crystal, symmetry, case, functional, remark, result, measured
1T-hafnium diselenide, -, "freestanding sheet, layer number N = 1", DFT-LDA, -, valence band maximum below the vacuum level 5.6 eV, -
(001)-oriented rock-salt indium arsenide surface, -, film thickness 16.9 Å, GGA-PBEsol, -, mean NN distance 2.785 Å; separation of the film's two opposite outermost atomic planes 14.38 Å; minimum interatomic distance 2.778 Å, -
cubic Al-Co-Ru compound Al4CoRu3, Im-3m, -, GGA-PBE, -, G_VRH 105.6 GPa; Young's modulus (Voigt–Reuss–Hill average) 268.8 GPa; ΔE_mix vs. Pm-3m AlRu and Pm-3m AlCo 0.941 meV/atom; Poisson's ratio (Voigt–Reuss–Hill average) 0.272; vL (polycrystal) 6.743 km s⁻¹; polycrystalline transverse sound velocity 3.773 km s⁻¹, -
tetragonal SnGeO4, P-421m, -, GGA-PBEsol, -, atomic volume 11 Å3/atom, -
OsSb2, Pnnm, "(100) surface, 14.9 Å film", DFT-LDA, -, calculated energy band gap 0.0 eV, bulk OsSb2 (Pnnm): band gap = 0.2 eV
rhombohedral indium gallium phosphide (In2Ga3P5), R3m, "(11-20) facet, film thickness 4.0 Å", DFT-LDA, -, valence band maximum below the vacuum level 5.6 eV, -
1T-TiTe2, P-3m1, "Sb substituting for Te, 1 in 18", DFT-LDA, -, DOS near EF (about ±0.4 eV) 0.502 states/eV per atom, -
(001)-oriented orthorhombic Ag-Cu-Sn compound AgCu2Sn surface, Cmcm, film thickness 4.4 Å, MACE-MPA-0 (machine-learned potential), -, surface formation energy 0.7 J m-2, -
trigonal W4SSe7, P3m1, "neutral selenium vacancy (site 2 of 7), simulation box of 36 atoms", DFT-LDA, -, calculated maximum gap around the Fermi energy 0.290 eV; calculated energy separation between the highest filled and lowest empty states 0.223 eV, -
orthorhombic magnesium cadmium zinc oxide (MgCdZn2O4), Amm2, "substitutional silver on the cadmium site, 1 in every 4 substituted", r²SCAN, -, "unit cell dimension a 3.289 Å; b-axis length 7.871 Å; c-axis length 8.278 Å; doped-site bond distance d_avg, averaged over the 4 nearest neighbours 2.214 Å; volumetric strain based on volume per atom -0.742 %", -
MnP-type platinum silicide, -, -, optB88-vdW, -, DOS near EF (about ±0.4 eV) 0.234 states/eV per atom, -
ZrSiTe, P4/nmm, "P substituting for Te, 1 in 16", DFT-LDA, doubtful: it includes the strain energy of another functional's geometry, substitutional energy 0.2 eV, -
Mg3P2, P-3m1, "(11-20) surface, 10.3 Å film", GGA-PBEsol, -, valence band maximum below the vacuum level 4.4 eV, -
rhombohedral Mg2AsBr, R3m, "neutral arsenic vacancy, 28-atom cell, chemical potentials of the pure elements", GGA-PBEsol, -, formation energy E_f 2.2 eV, -
trigonal indium gallium selenide (InGa3Se4), P3m1, "neutral gallium vacancy (site 1 of 3), referenced to the elemental phases, 32 atoms per supercell, biaxial ε∥ = -1% in (0001)", PBE+D3(BJ), -, formation energy E_f 2.5 eV, -
(0001)-oriented 2H-silicon surface, -, 12.7 Å layer with hydrogen surface passivation, HSE, -, valence band maximum below the vacuum level 4.9 eV, -
rhombohedral Sn4S7Se, R3m, "substitutional chlorine on the sulfur site (site 2 of 3), 1 in every 14 substituted", DFT-LDA, -, substitutional energy -0.6 eV, -
trigonal Ni-Cu-Al compound NiCuAl, P3m1, "neutral interstitial nitrogen, 27-atom cell, chemical potentials of the pure elements", GGA-PBEsol, -, formation energy E_f 0.6 eV, -
orthorhombic scandium indium nitride (Sc5InN6), Cmmm, "(010) facet, film thickness 20.5 Å", GGA-PBE, -, CBM depth below vacuum 3.6 eV, -
(11-20)-oriented trigonal Al2NP surface, P3m1, film thickness 3.5 Å, PET-OMAD-S+D3(BJ) (machine-learned potential), -, surface formation energy 0.8 J m-2, -
WO2, R3m, "sheet, 4 layers", HSE06@PBE, "doubtful: the step to a band edge, which was taken from another method's bands, may not hold here", calculated energy band gap 2.0 eV, -
monoclinic iridium cobalt silicide (IrCoSi2), P21, "(001) facet, film thickness 13.9 Å", GGA-PBEsol, -, workfunction 4.8 eV, -
rhombohedral yttrium tantalum carbide (YTaC2), R-3m, "(11-20) facet, film thickness 4.9 Å", DFT-LDA, -, mean NN distance 2.187 Å; separation of the film's two opposite outermost atomic planes 3.428 Å; minimum interatomic distance 2.087 Å, -
(110)-oriented tetragonal Rb2ClI surface, P4/mmm, film thickness 11.7 Å, revPBE+D3(BJ), -, surface formation energy 0.3 J m-2, -